Computed values

trigonal LiBaAlF6 (lithium barium aluminum fluoride) [P312, No. 149] by PBEsol (remark: doubtful) -> harmonic mean of the directional hole effective masses 3.139 m_0
rhombohedral CaCu3Si3GeO12 [R-3, No. 148] by LDA -> electron effective mass m* 4.50 m_0
trigonal SrRu2O6 (strontium ruthenium oxide) [P-31m, No. 162], Os-for-Ru substitution, sublattice concentration 1/6 by r2SCAN (remark: doubtful) -> calculated energy separation between the highest filled and lowest empty states 0.602 eV
cubic intermetallic Y2NiZn [Fm-3m, No. 225], Pt-for-Ni substitution, sublattice concentration 1/8 by PBEsol -> energy of substitution -1.76 eV
GaGe2Sb [I-42d], neutral Ge vacancy, 32-atom cell by PBEsol -> DOS near E_F (about ±0.4 eV) 0.109 states/eV per atom
tetragonal Ti5PdSb2 (titanium palladium antimonide) [I4/mcm, No. 140], (101)-oriented surface, film thickness 11.5 Å by PBEsol -> γ_surf 1.73 J/m2
orthorhombic intermetallic VPd(100) surface [Pnma, No. 62], film thickness 13.8 Å by MEAM (force field) -> γ_surf 2.22 J/m2
rhombohedral AuBi2Sb (gold bismuth antimonide) [R-3m, No. 166], (10-10)-oriented surface, film thickness 6.2 Å by HISS -> DOS near E_F (about ±0.2 eV) 0.243 states/eV per atom
tetragonal Hg5S2Se2Te(100) surface [I-4m2, No. 119], film thickness 4.3 Å by HSE06 -> calculated direct band gap 1.592 eV
tetragonal LaCu2InGe (lanthanum copper indium germanide) [P4/nmm, No. 129], (100)-oriented surface, film thickness 8.5 Å by GAM (remark: doubtful: it includes the strain energy of another functional's geometry) -> γ_surf 0.96 J/m2
tetragonal ordered Hf0.5Zr1.5Au [P4mm, No. 99] by PBEsol -> second-order elastic constant C33 167.1 GPa, second-order elastic constant C44 73.61 GPa, ν_VRH 0.336, longitudinal wave speed c_L in a polycrystal 4.186 km/s, transverse acoustic velocity v_T in polycrystalline form 2.079 km/s, θ_D^el 254.4 K
rhombohedral Hf3S3Se2Te [R3, No. 146] by rVV10 (remark: without LO-TO splitting) -> highest Γ-point phonon frequency 282 cm-1
Sr3YZn4 [P4/mmm], (110) surface, 7.9 Å film by r2SCAN -> average nearest-neighbor distance ⟨d_NN⟩ 3.151 Å, z_max − z_min of the slab's atomic positions 5.718 Å, shortest interatomic distance 2.932 Å
monoclinic intermetallic Ca3Mg7Ag4 [C2/m, No. 12], Zn-for-Mg substitution (site 4 of 4), sublattice concentration 1/21 by PBEsol -> energy of substitution -0.01 eV
orthorhombic LiAgCuTaTe4 [P222, No. 16] by M06-2X -> calculated band-gap energy 3.75 eV
Zr2Ti2TeSe4S3 [Pm] by r²SCAN+D3(BJ) -> DOS near E_F (about ±0.4 eV) 0.238 states/eV per atom, alloy formation enthalpy from the P2/m parent compounds ZrTiSe2S2 and ZrTiTe2Se2 3.220 meV per atom